Simulation summary

With transition-state theory on r²SCAN+rVV10, we obtain for the reaction NH2* + aniline → NHPh* + NH3 on NH2-terminated α-cristobalite SiO2(101) (4.9 NH2/nm²) (1.63 nm² cell, gas at 10 Pa) (remark: this method missed its lab check on sticking probabilities; the slab has a lower form; the surface is metastable, as it has a lower form) a log10 of the net rate per site in s⁻¹ at 150 °C, ignoring competing reactions of -10.6, a log10 of the net rate per site in s⁻¹ at 250 °C, ignoring competing reactions of -8.8, a log10 of the net rate per site in s⁻¹ at 350 °C, ignoring competing reactions of -7.6 and a log10 of the net rate per site in s⁻¹ at 450 °C, ignoring competing reactions of -6.7.
Calculations on AlH(CH3)Br* → AlH(CH3)* + Br* on the Al-terminated Al3Ta(110) surface with harmonic transition-state theory on r²SCAN+rVV10//rev-vdW-DF2 (remark: the same calculation in rev-vdW-DF2 missed its lab check on barriers; no saddle was found on the path) yield a log10 of the forward rate constant in s⁻¹ at 200 °C of 8.9, a log10 of the forward rate constant in s⁻¹ at 300 °C of 9.8, a log10 of the forward rate constant in s⁻¹ at 400 °C of 10.4, a log10 of the reverse rate coefficient in s⁻¹ per surface site at 300 °C, for unit coverages of the reacting species of 13.1 and a log10 of the reactive sticking coefficient at 300 °C of 0.0.